{"formula": "reaction Ru(C6H6)(chd)* → Ru(cyclo[CH2CHCHCHCHCH])(C6H6)* + H* on Al/Ru-terminated RuAl(110)", "case": "chd: 1,3-cyclohexadiene", "xc": "rev-vdW-DF2", "remark": "this method puts whole depositions too far uphill; an adsorbate's ring lies on the surface, and has nearly left its metal", "reaction energy (each species adsorbed separately) [eV]": -1.98}
{"formula": "CuCl(110) facet", "case": "ligand transfer Cl* + Hhfac → hfac* + HCl, which hands hfac to a top Cu atom (originally bonded to 3 Cl), surface area of 1.60 nm² per cell", "xc": "RPBE//r2SCAN+rVV10", "remark": "not checked against measurements; the product has a lower form; the whole slab distorted, so it may not be the real surface", "reaction energy (from the separated reactants to the separated products) [eV]": 1.60}
{"formula": "CHC* dissociation to C2* + H* on the Ru/Si termination of CsCl-type RuSi(110), Si-precovered at 14.4 nm⁻²", "case": "in-plane cell area 0.97 nm²", "xc": "rev-vdW-DF2", "remark": "not checked against measurements; an adsorbed state may be short-lived; the surface itself rearranges", "reaction energy (each species adsorbed separately) [eV]": 0.70}
{"formula": "SiH2Cl2(ad) → SiHCl2(ad) + H(ad) on Co/Si-terminated CoSi(100) precovered with 13.7 × 10¹⁴ Si atoms/cm²", "case": "in-plane cell area 1.17 nm²", "xc": "optB88-vdW//rev-vdW-DF2", "remark": "not checked against measurements", "reaction energy (each species adsorbed separately) [eV]": -1.01}
{"formula": "organosilicate glass (SiCOH) with one methyl group to each Si (modelled as Si22C22O33H66)", "case": "reaction Si-CH3 + H2S → Si-SH + CH4 of one molecule with one Si-CH3 bond, lowest found in a search over such bonds", "xc": "PBE0-D3(BJ) on r2SCAN+rVV10 geometries", "remark": "the same calculation in r2SCAN+rVV10 missed its lab check on reaction energies; the glass is a bond-switching model", "reaction energy (from the free gas and the empty glass, with the by-product removed to the gas, negative if favourable) [eV]": -0.80}
{"formula": "Al-adatom-stabilized clean AlN(000-1)-(2×2) surface", "case": "reaction GaCl3(g) → GaCl2* + Cl* (dissociative adsorption; GaCl2 goes to the N rest atom and Cl to the Al adatom) at an adatom and the nearest rest atom (bare Al and bare N), A = 1.00 nm² per surface cell", "xc": "HSE06-D3(BJ)//r2SCAN+rVV10", "remark": "not checked against measurements; other bonds change too", "reaction energy (from the separated reactants to the product) [eV]": -5.10}
{"formula": "elementary step AlH(CH3)2* → AlH(CH3)* + CH3* on Al3Sc(111) (Al/Sc termination) precovered with 5.2 I per nm²", "case": "in-plane cell area 1.16 nm²", "xc": "RPBE//rev-vdW-DF2", "remark": "this method puts whole depositions too far uphill; an adsorbed state may be short-lived", "reaction energy (each species adsorbed separately) [eV]": 0.07}
{"formula": "reaction Zr(N(CH3)2)3(Cp)* → Zr(N(CH3)2)3* + (Cp)* on Al-terminated D023-ZrAl3(110)", "xc": "optB88-vdW//rev-vdW-DF2", "remark": "this method puts whole depositions too far uphill", "reaction energy (each species adsorbed separately) [eV]": -0.64}